Computed values

gaseous RuO2I2, name: diiododioxoruthenium
functional: G0W0@ωB97X-D3(BJ)//ωB97X-D3(BJ)
remark: not checked against measurements
electron binding energy of occupied level 7, numbered downward from the highest with degenerate levels taken together: 12.6 eV
electron binding energy of occupied level 8, numbered downward from the highest with degenerate levels taken together: 14.0 eV
electron binding energy of occupied level 9, numbered downward from the highest with degenerate levels taken together: 14.1 eV
electron binding energy of occupied level 10, numbered downward from the highest with degenerate levels taken together: 15.7 eV
electron binding energy of occupied level 11, numbered downward from the highest with degenerate levels taken together: 16.0 eV
electron binding energy of occupied level 12, numbered downward from the highest with degenerate levels taken together: 16.4 eV

monoclinic HfO2, titanium-nitrogen pair (Ti_Hf–N_i), overall spin moment 1 μB when the defect charge is 0, 0 μB when it is -1
functional: DFT-r2SCAN
remark: one charge is never the lowest (negative U); such energies were too low in their lab check
E_em for electron capture at q = 0 (vertical, if radiative): 1.32 eV
vertical photoionization energy for electron emission from charge state -1: 4.09 eV